DFT results

Task: estimate the MACE-MPA-0 (machine-learned potential) result for ScCoC2 [Amm2].
Answer: lowest optical phonon at the zone centre (negative if imaginary) 209.4 cm⁻¹

Task: estimate the rVV10 result for carbon diselenide [Pna21].
Answer: energy relative to the Pnma structure 5.69 meV/atom

Q: What does HSE06+D3 give for Sn2ZrS6 [P-31c]?
A: The calculated band gap is 1.6 eV.

Task: estimate the PET-OMat-S (machine-learned potential) result for W4Ta2C3N3 [P3m1].
Answer: lowest optical phonon at the zone centre (negative if imaginary) 59.50 cm⁻¹

Q: What does PBEsol give for indium disilicate [Fd-3m]?
A: The hole mass (harmonic mean over directions) is 1.605 m_e.

Task: estimate the PBEsol result for triuranium octoxide [Cmmm] (C222 starting geometry).
Answer: largest spin moment on one atom 0.598 μB and energy relative to the Cmmm structure 0.00 meV/atom

Task: estimate the PBEsol result for Co6Ru [C2/m] (-0.5% (100) biaxial strain).
Answer: lattice constant a 7.893 Å, lattice constant b 3.485 Å, lattice constant c 5.525 Å, density 10.03 g/cm³, mean distance to the nearest neighbour 2.434 Å and shortest distance from Co to its first shell of neighbours 2.413 Å

Q: What does PBEsol give for Co6Ir3MoNb2 [Pmmm]?
A: The magnetic moment is 0.0 μB per atom.

Task: estimate the r²SCAN result for AlCuPtMn [F-43m] (up-up-down-down spin configuration).
Answer: density of states within about 0.4 eV of the Fermi level 0.378 states/eV per atom and largest spin moment on one atom 3.960 μB

Task: estimate the r²SCAN result for Ni3Ta2 [P4/nmm] (-0.5% (001) biaxial strain).
Answer: lattice constant a 3.130 Å, lattice constant c 13.68 Å, density 13.33 g/cm³, mean distance to the nearest neighbour 2.571 Å, shortest distance from Ni to its first shell of neighbours 2.569 Å and longest distance from Ni to its first shell of neighbours 2.638 Å

Task: estimate the PBEsol+DMFT result for FeCr5 [Cmmm].
Answer: largest lasting moment of a d shell in the paramagnet 1.106 μB, largest instantaneous moment of a d shell 2.000 μB and mass enhancement of the quasiparticles 1.926

Q: What does PBEsol give for AuBGeS4 [I-4]?
A: The formation energy is -0.3 eV per atom.